DFT results

monoclinic HfO2 [P21/c], interstitial B, net spin 1 μB at charge 0 and 0 μB at charge -1
functional: HISS
remark: one charge is never the lowest (negative U); such values missed their lab check
vertical photoionization energy (electron release from charge -1): 2.77 eV

monoclinic zirconia, O-site vacancy, O site with 3 Zr ligands, mean bond length 2.09 Å, net spin moment 1 μB when the charge is +1 and 0 μB when it is 0, metastable geometry at charge 0
functional: r2SCAN meta-GGA
remark: such energies were too low in their lab check
vertical photoionization energy (electron release from charge 0): 1.61 eV

InGaZnO₄ (IGZO) [P2/m, monoclinic], defect pair of Hf replacing In and an O-site vacancy, cation-ordered model, In site with 6 nearest-neighbour O averaging 2.19 Å, O site with 1 Ga and 3 In nearest neighbours averaging 2.15 Å, net spin moment 0 μB for charge +3 and 1 μB for charge +2
functional: DD-r2SCAN
remark: one charge is never the lowest (negative U); the pair isn't bound at some charges; such values missed their lab check
vertical photoionization energy (electron release from charge +2): 1.94 eV
vertical emission energy if radiative (hole capture at charge +2): 2.14 eV

GaN (gallium nitride), defect pair of Ge replacing Ga and a H interstitial, total magnetic moment 0 μB for q = +2 and 1 μB for q = +1, metastable configuration at q = +2
functional: HSE06 hybrid DFT
remark: one charge is never the lowest (negative U); the pair isn't bound at some charges; such energies were too low in their lab check
vertical photoionization energy (electron release from charge +1): 2.24 eV
vertical emission energy if radiative (hole capture at charge +1): 0.97 eV

Si (silicon), defect pair of S at a substitutional site and a monovacancy, spin-polarized, total moment 0 μB at charge state 0 and 1 μB at charge state -1
functional: r2SCAN meta-GGA
remark: the spin is unsure; one charge would lose its carrier to a band; such energies were too low in their lab check
vertical photoionization energy (electron release from charge -1): 0.17 eV
vertical emission energy if radiative (hole capture at charge -1): 0.61 eV

β-silicon nitride [P6₃/m, hexagonal], Rh replacing Si, spin-polarized, total moment 1 μB at charge state -4 and 0 μB at charge state -5
functional: DD-r2SCAN
remark: an unsure charge correction; such values missed their lab check
vertical photoionization energy (electron release from charge -5): 1.59 eV
vertical emission energy if radiative (hole capture at charge -5): 5.36 eV